Calculated properties

CoPW [P6̄2m] by DFT (LDA) -> calculated band gap 0.00 eV
Be₃Se₄Zn [P4̄3m], under 2.5 GPa by hybrid DFT (HSE06) -> calculated band gap 3.49 eV
rock-salt InAs [Fm-3m], +2% biaxial strain in the (001) plane, other dimensions held by HISS -> calculated band gap 0.00 eV; vs experiment: unstrained InAs (phase not stated): band gap 0.36 eV (direct, approximate value)
La₂MgY [I4̄m2] by hybrid DFT (HSE06) -> calculated band gap 0.00 eV
Ge₃Si₂Sn [Imm2] by r²SCAN+rVV10 -> calculated band gap 0.43 eV
Ba2AuO2F [R-3m] by DFT (LDA) -> calculated band gap 2.12 eV
diamond-cubic germanium [Fd3̄m] by hybrid DFT (HSE06) -> calculated band gap 0.83 eV
ordered Ga₂.₅In₁.₅N₃As [P3m1] by hybrid DFT (HSE06) -> calculated band gap 0.00 eV
Ir2Ni [Immm] by HISS+SOC -> calculated band gap 0.00 eV
Pb2O3 [P21/c], +1% uniaxial strain along [100] by DD-RSH-CAM -> calculated band gap 2.37 eV
CuInMgRh [Pmmm] by HISS -> calculated band gap 0.00 eV
AlNiPtZn [I4̄m2] by DFT-PBEsol -> calculated band gap 0.00 eV